First-principles data

At the r2SCAN level, Sr2BiTaO6 (space group Fm-3m) shows a formation energy from the elements of -2.7 eV atom⁻¹. At the LDA level, PtFe₃Zr₈ (space group No. 21) (remark: doubtful: it includes the strain energy of another functional's geometry) shows a formation energy from the elements of -0.3 eV atom⁻¹. According to PET-OMat-S+D3(BJ) (machine-learned potential), LuSeCl (space group No. 59) has a formation energy from the elements of -2.2 eV atom⁻¹. According to r2SCAN+SOC, ordered Si₀.₅Sn₀.₅ (space group No. 156) has a formation energy from the elements of 0.2 eV atom⁻¹. At the LDA level, Nb5MoRu4 (space group P4/mmm) (remark: doubtful: it includes the strain energy of another functional's geometry) shows a formation energy from the elements of -0.1 eV atom⁻¹. According to PBEsol, CaYCo2Al (space group Imm2) has a formation energy from the elements of -0.2 eV atom⁻¹. At the HSE06 level, ZrAl₂BaO₆ (space group No. 155) shows a formation energy from the elements of -3.0 eV atom⁻¹. According to r2SCAN, Zr4NbN4 (space group I4/m) has a formation energy from the elements of -1.7 eV atom⁻¹. At the SevenNet-0 (machine-learned potential) level, HfSc₂Ba₃O₉ (space group No. 164) shows a formation energy from the elements of -3.0 eV atom⁻¹. At the rSCAN level, SnHg3S4 (space group P-43m) (remark: doubtful: it includes the strain energy of another functional's geometry) shows a formation energy from the elements of -0.2 eV atom⁻¹. According to PET-OMAD-S (machine-learned potential), MoTa₂As₆ (space group No. 21) (remark: doubtful: it relaxed to a cell whose proportions differ from the given one's by over 8%) has a formation energy from the elements of -0.1 eV atom⁻¹. At the LDA level, GaZnHf (space group No. 194) (remark: doubtful: it includes the strain energy of another functional's geometry) shows a formation energy from the elements of -0.4 eV atom⁻¹. At the LDA level, NiPtO3 (space group R-3) (remark: doubtful: it includes the strain energy of another functional's geometry) shows a formation energy from the elements of -0.9 eV atom⁻¹. At the r2SCAN level, VW3 (space group Immm) shows a formation energy from the elements of -0.1 eV atom⁻¹. According to r2SCAN+D3(BJ), C₆H₂Cl₂Te₄ (space group No. 14) (remark: doubtful: it includes the strain energy of another functional's geometry) has a formation energy from the elements of 0.3 eV atom⁻¹. According to MACE-MPA-0 (machine-learned potential), Pb₈S₅SeTe₂ (space group No. 10) has a formation energy from the elements of -0.5 eV atom⁻¹.